Simulation summary

crystal, symmetry, system, method, remark, result
ordered In0.25Ga0.75S, "P3m1, #156", -, PBE+D3(BJ), -, cell volume per atom 23 Å³ per atom
NiGeAs, "F-43m, #216", -, LDA, -, E_form -0.2 eV atom⁻¹
ZnCu3O4, "Cmmm, #65", -, PBEsol, -, cell volume per atom 9 Å³ per atom
GeScInSe4, I-4m2, -, PBE, doubtful, electronic DOS in a window of about ±0.2 eV centered on the Fermi energy 0.206 states/eV per atom
AlGaInAs3, "P3m1, #156", -, r2SCAN, -, cell volume per atom 25 Å³ per atom
Ti3C2Ge, P63/mmc, -, PBEsol, -, cell volume per atom 12 Å³ per atom
ordered W0.5Mo0.5Te2, "P-6m2, #187", ε_biax = -0.5% in the (0001) plane, rev-vdW-DF2, -, a-axis length 3.518 Å; unit-cell parameter c 14.12 Å; ρ 8.670 g cm⁻³; nearest-neighbor distance averaged over all atoms 2.731 Å; minimum first-shell coordination distance d_min of W 2.734 Å; first-shell W bond distance (max.) 2.734 Å
PbHfO3, R3m, +1% biaxial strain in the (0001) plane, PBE, -, a-axis length 5.938 Å; unit-cell parameter c 7.261 Å; ρ 9.745 g cm⁻³; nearest-neighbor distance averaged over all atoms 2.133 Å; minimum first-shell coordination distance d_min of O 2.047 Å; first-shell O bond distance (max.) 2.171 Å